First-principles data

Task: estimate the r²SCANh result for GaInZnSe₄ (No. 82).
Answer: average volume per atom 25.6 Å^3/atom

Task: estimate the r2SCAN meta-GGA result for Ni₄CuO₅ (No. 87).
Answer: formation energy per atom -1.04 eV per atom

Q: What does r²SCAN+D4 give for NS₂F₈As (No. 11)?
A: The mass per unit volume is 2.78 g/cm3 and the E_compound − E_competing phases is 82 meV/atom.

Q: What does time-dependent LDA give for AuLa (No. 62)?
A: The energy loss at the strongest EEL peak by time-dependent density functional theory is 12.2 eV.

Q: What does r²SCAN+U give for KVS₂O₈ (No. 148)?
A: The formation energy per atom is -1.98 eV per atom.

Q: What does rev-vdW-DF2 give for ordered KSn₀.₅Ge₀.₅F₃ (No. 146)?
A: The mass per unit volume is 2.85 g/cm3 and the E_compound − E_competing phases is 59 meV/atom.

Q: What does HSE06 hybrid DFT give for VGdO₄ (No. 152)?
A: The computed bandgap energy is 4.93 eV.

Task: estimate the PBEsol, for the best-conducting or the mean polarisation result for NdSbTe (No. 129) (wavelength: 633, thickness: 10).
Answer: lowest plasmon energy ħω_p (highest-conductivity or averaged polarization) 15.35 eV

Task: estimate the r2SCAN meta-GGA result for NiCa₂N₂ (No. 139).
Answer: formation energy per atom -0.85 eV per atom

Q: What does r²SCAN0 give for Li₂RbF₃ (No. 139)?
A: The average volume per atom is 11.9 Å^3/atom.

Q: What does r²SCAN+U+rVV10 give for MnLiO₂ (No. 4)?
A: The magnetic moment is 0.00 Bohr magnetons per atom.

Q: What does r2SCAN meta-GGA give for Li₂TeO₃ (No. 2)?
A: The mass per unit volume is 3.78 g/cm3, the E_compound − E_competing phases is -41 meV/atom and the cohesive energy per atom is 4.10 eV per atom.

Task: estimate the r2SCAN meta-GGA result for LiMgAlF6 (P42nm).
Answer: shear elastic modulus 53.4 GPa and Young's modulus E 134 GPa

Q: What does r2SCAN meta-GGA give for Eu₃CaN₂Br₂ (No. 8)?
A: The magnetic moment is 2.62 Bohr magnetons per atom.

Task: estimate the HSE06 hybrid DFT result for PaLuO₄ (No. 166).
Answer: computed bandgap energy 4.84 eV

Q: What does HSE06 hybrid DFT give for SrBe₂P₂O₈ (No. 147)?
A: The computed bandgap energy is 7.78 eV.